First-principles data

Nb5Al3, (101) film, about 11 Å thick, with Zr for the outermost Nb | DFT-r2SCAN | workfunction 3.80 eV
Rh2Pt9Au (P4/mmm, #123) | DFT-r2SCAN | lattice parameter a 3.937 Å | lattice parameter c 11.80 Å
SrNb5O8 (P4/m, #83), neutral point defect V_{O} (site 1 of 2), 28-atom supercell, referenced to the pure elements | DFT-PBEsol | ΔE_f 6.41 eV
SrCaZn2Cl8 (I-4) | PBEsol+D3(BJ) (remark: doubtful) | m_h* (harmonic average over directions) 1.510 m₀